Calculated properties

## BeSe (beryllium selenide) (space group R3m), lithium incorporated on the beryllium sublattice (LiBe)
the study of a defect (r2SCAN, against HSE06's band edges, with one trapped carrier's self-interaction removed) results
E_form (mid-gap Fermi level, growth conditions favoring the defect): -0.29 eV

## AlCaMg (space group Imma)
DFT (r2SCAN) results
magnetic moment: 0.00 μ_B/atom

## As2Li3O9Sb (space group P-3), (0001) surface plane
r2SCAN+rVV10 results
semilocal ionisation potential IP = E_vac − EV: 6.89 eV
semilocal electron affinity χ = E_vac − EC: 2.90 eV

## CsSrCaLaMg8Al8N16 (space group I-4), (310) surface
DFT (r2SCAN) results
remark: may be polar
surface energy per unit area: 1.58 J m⁻²